First-principles data

Within HSE, a Ge vacancy near the interface of HfO2/SiO2 on Si0.75Ge0.25(001) pseudomorphically strained to Si (7.3 Å into the Si0.75Ge0.25 from interface 4, the lower (001) face of Si0.75Ge0.25 against SiO2, at a site bonded to 1 Ge + 3 Si) (remark: one site in one model; a nearby site is lower; a lower state of another sort isn't counted; the defect moves or rebonds away from this site; not converged with the cell's size; this method missed its lab check) is found to have an effective correlation energy U for defect charge q = +1 of 0.30 eV and an effective correlation energy U for defect charge q = 0 of 0.32 eV.
Within r²SCAN, interstitial C near the interface of SiO2 on the polar faces of 4H-SiC (model 3) (4.9 Å into the amorphous SiO2 from interface 1, the Si face, (0001), of 4H-SiC against SiO2, bonded to 1 O + 1 Si at charge +2, bonded to 1 O + 2 Si at charge -1) (remark: one site in one model; a lower electronic state wasn't relaxed; includes a wider rearrangement of the stack; the same calculation in HSE06 missed its lab check) is found to have an effective correlation energy U for defect charge q = -1 of 2.17 eV.
Within r²SCAN, an O interstitial near the HfO2/GaN(0001) interface (3.5 Å into the amorphous HfO2 from interface 1, the Ga face, (0001), of GaN against HfO2, bonded to 3 Hf + 1 O at charge 0, bonded to 4 Hf at charge -2) (remark: one site in one model; includes a wider rearrangement of the stack; not converged with the cell's size; the same calculation in HSE06 missed its lab check) is found to have an effective correlation energy U for defect charge q = -1 of -0.60 eV.
a germanium vacancy close to the interface between SiO2 and Si0.75Ge0.25(110) strained to the Si lattice constant (8.7 Å into the Si0.75Ge0.25 from interface 1, at a site bonded to 2 Ge + 2 Si) was studied in HISS (remark: one site in one model; the same calculation in HSE06 missed its lab check), where its effective correlation energy U for defect charge q = +1 equals 0.25 eV, its effective correlation energy U for defect charge q = 0 equals 0.59 eV, its effective correlation energy U for defect charge q = -1 equals 0.53 eV and its effective correlation energy U for defect charge q = -2 equals 0.27 eV.
interstitial oxygen near the interface between amorphous SiO2 and amorphous InGaZnO4 in model 2 (0.4 Å into the amorphous SiO2 from interface 2, bonded to 2 O at charge +2, bonded to 1 Si + 2 Zn at charge -2) was studied in r²SCAN (remark: one site in one model; includes a wider rearrangement of the stack; the defect moves or rebonds away from this site; not converged with the cell's size; the same calculation in HSE06 missed its lab check), where its effective correlation energy U for defect charge q = -1 equals 0.49 eV.
Within HSE06 (relaxed in HSE06), self-trapped holes (a peroxide at charge +2) in amorphous Ga-Zn oxide (Ga:Zn = 2:1) (mean over sites at the top of the valence band) (remark: a learned potential made the glass; not checked against measurements, and a related check on crystals missed) is found to have an effective correlation energy U of -0.58 eV.
Within HSE, N replacing O near the interface of an amorphous HfO2 layer on amorphous InGa3Zn2O8 (1.5 Å into the amorphous InGa3Zn2O8 from interface 1, at a site bonded to 2 Ga + 1 Hf) (remark: one site in one model; includes a wider rearrangement of the stack; not converged with the cell's size; this method missed its lab check) is found to have an effective correlation energy U for defect charge q = 0 of -1.42 eV.
Ga vacancy near the pseudomorphic In0.5Ga0.5As/InP(001) interface (5.2 Å into the In0.5Ga0.5As from interface 1, at a site bonded to 4 As) was studied in HISS (remark: one site in one model; the defect moves or rebonds away from this site; not converged with the cell's size; a broken-symmetry spin state; the same calculation in HSE06 missed its lab check), where its effective correlation energy U for defect charge q = 0 equals -0.60 eV.
an O vacancy near the interface of orthorhombic HfO2(100) on amorphous SiO2 (1.8 Å into the orthorhombic HfO2 from interface 2, at a site bonded to 3 Hf) was studied in HISS (remark: one site in one model; not converged with the cell's size; the same calculation in HSE06 missed its lab check), where its effective correlation energy U for defect charge q = +1 equals 0.14 eV, its effective correlation energy U for defect charge q = 0 equals 1.29 eV and its effective correlation energy U for defect charge q = -1 equals -0.12 eV.
interstitial H near the SiO2/Al0.25Ga0.75N interfaces on both polar faces (3.6 Å into the amorphous SiO2 from interface 1, the metal face, (0001), of Al0.25Ga0.75N against SiO2, bonded to 1 O at charge +1, bonded to 1 Si at charge -1) was studied in TASK (remark: one site in one model; the defect moves or rebonds away from this site; not converged with the cell's size; its depth differs with its charge; the same calculation in HSE06 missed its lab check), where its effective correlation energy U for defect charge q = 0 equals -3.15 eV.
Within HSE06 (relaxed in HSE06), a-In-Ga-O (In:Ga = 1:5) containing an O_i defect (at a site where it rests at charge 0 as a peroxide ion, with O bonded to Ga at 1.86 Å, Ga at 2.35 Å, and O bonded to Ga at 2.04 Å, Ga at 2.19 Å, In at 2.32 Å) (remark: a learned potential made the glass; not checked against measurements, and a related check on crystals missed; one site in one model; includes a lasting rearrangement of the glass) is found to have an effective correlation energy U of -0.91 eV.
Within r²SCAN, a-In-Zn-O (In:Zn = 1:3) containing an O_i defect (at a site where it rests at charge 0 as a peroxide ion, with O bonded to Zn at 1.94 Å, Zn at 2.09 Å, In at 2.42 Å, and O bonded to Zn at 2.01 Å, In at 2.16 Å, Zn at 2.50 Å) (remark: a learned potential made the glass; not checked against measurements, and a related check on crystals missed; a single hole may be bound too weakly; one site in one model) is found to have an effective correlation energy U of -0.12 eV.
oxygen interstitial close to the amorphous Al2O3/amorphous SiO2 interface (5.5 Å into the amorphous SiO2 from interface 1, bonded to 2 Si at charge +1, bonded to 2 Si at charge -2) was studied in HISS (remark: one site in one model; includes a wider rearrangement of the stack; the defect moves or rebonds away from this site; not converged with the cell's size; its depth differs with its charge; the same calculation in HSE06 missed its lab check), where its effective correlation energy U for defect charge q = 0 equals 2.09 eV and its effective correlation energy U for defect charge q = -1 equals -1.91 eV.
Within HISS, an As-site vacancy near the interface of Al2O3 atop As-terminated In0.5Ga0.5As(001) (1.1 Å into the In0.5Ga0.5As from interface 1, the upper As-terminated (001) face of In0.5Ga0.5As against Al2O3, at a site bonded to 1 Al + 1 Ga + 1 In) (remark: one site in one model; not converged with the cell's size; a charge may be bound only by the small cell; the same calculation in HSE06 missed its lab check) is found to have an effective correlation energy U for defect charge q = +1 of 1.05 eV and an effective correlation energy U for defect charge q = 0 of 0.17 eV.
N on Si's site near the interface of pseudomorphic Si0.75Ge0.25 on Si(001) (0.3 Å into the Si0.75Ge0.25 from interface 1, at a site bonded to 1 Ge + 3 Si) was studied in HISS (remark: one site in one model; the same calculation in HSE06 missed its lab check), where its effective correlation energy U for defect charge q = 0 equals 0.72 eV.
Within HISS, an N vacancy near the interface of SiO2 on the polar faces of GaN (0.7 Å into the GaN from interface 2, the N face, (000-1), of GaN against SiO2, at a site bonded to 3 Ga + 1 Si) (remark: one site in one model; the defect moves or rebonds away from this site; includes a wider rearrangement of the stack; the same calculation in HSE06 missed its lab check) is found to have an effective correlation energy U for defect charge q = +2 of -2.09 eV.
oxygen interstitial close to the amorphous La2O3/amorphous SiO2 interface (1.8 Å into the amorphous La2O3 from interface 1, bonded to 4 La at charge +2, bonded to 4 La at charge -2) was studied in HSE (remark: one site in one model; includes a wider rearrangement of the stack; the defect moves or rebonds away from this site; not converged with the cell's size; this method missed its lab check), where its effective correlation energy U for defect charge q = 0 equals 1.64 eV and its effective correlation energy U for defect charge q = -1 equals -1.35 eV.
a P vacancy near the interface of pseudomorphic In0.5Ga0.5P on GaAs(001) (6.3 Å into the In0.5Ga0.5P from interface 1, at a site bonded to 2 Ga + 2 In) was studied in TASK (remark: one site in one model; the same calculation in HSE06 missed its lab check), where its effective correlation energy U for defect charge q = 0 equals 0.06 eV and its effective correlation energy U for defect charge q = -1 equals 0.54 eV.
an O vacancy near the amorphous-Al2O3/bixbyite-In2O3(001) interface (4.8 Å into the bixbyite In2O3 from interface 2, at a site bonded to 4 In) was studied in TASK (remark: one site in one model; not converged with the cell's size; the same calculation in HSE06 missed its lab check), where its effective correlation energy U for defect charge q = +1 equals 0.07 eV.
H interstitial near the HfSiO4–Si(001) interface (7.9 Å into the Si from interface 2, the lower (001) face of Si against HfSiO4, bonded to 2 Si at charge +1, bonded to 1 Si at charge -1) was studied in r²SCAN (remark: one site in one model; the same calculation in HSE06 missed its lab check), where its effective correlation energy U for defect charge q = 0 equals 0.05 eV.
Within TASK, N on O's site near the interface of amorphous Al2O3 on amorphous InGaZnO4 (6.6 Å into the amorphous InGaZnO4 from interface 2, at a site bonded to 2 Ga + 1 In + 1 Zn) (remark: one site in one model; includes a wider rearrangement of the stack; not converged with the cell's size; an unsure charge correction; its depth differs with its charge; the same calculation in HSE06 missed its lab check) is found to have an effective correlation energy U for defect charge q = +3 of -0.01 eV, an effective correlation energy U for defect charge q = +2 of -0.04 eV and an effective correlation energy U for defect charge q = +1 of -1.00 eV.
V_O defect in the interface region of a-La2O3 on a-HfO2 (4.3 Å into the amorphous HfO2 from interface 1, at a site bonded to 3 Hf) was studied in r²SCAN (remark: one site in one model; a nearby site is lower; a lower state of another sort isn't counted; includes a wider rearrangement of the stack; a lower structure may be missing; the same calculation in HSE06 missed its lab check), where its effective correlation energy U for defect charge q = +1 equals 0.75 eV.
nitrogen interstitial close to the amorphous Al2O3/amorphous InGaZn4O7 interface (1.7 Å into the amorphous InGaZn4O7 from interface 1, bonded to 1 Al + 2 O at charge +3, bonded to 1 O + 3 Zn at charge -1) was studied in r²SCAN (remark: one site in one model; its depth differs with its charge; the same calculation in HSE06 missed its lab check), where its effective correlation energy U for defect charge q = 0 equals 0.59 eV.
V_C near the Al2O3/4H-SiC(0001) interface (4.0 Å into the 4H-SiC from interface 1, the Si face, (0001), of 4H-SiC against Al2O3, at a site bonded to 4 Si) was studied in TASK (remark: one site in one model; the same calculation in HSE06 missed its lab check), where its effective correlation energy U for defect charge q = +1 equals 0.05 eV, its effective correlation energy U for defect charge q = 0 equals 1.25 eV and its effective correlation energy U for defect charge q = -1 equals -0.16 eV.